Simulation summary

We ran r²SCAN+rVV10 on Pd replacing Ca (Pd_Ca) in CaCu₂O₃ (Pmmn, No. 59) (1 out of 8) and found that its DOS near E_F (about ±0.4 eV) is 0.311 states/eV per atom.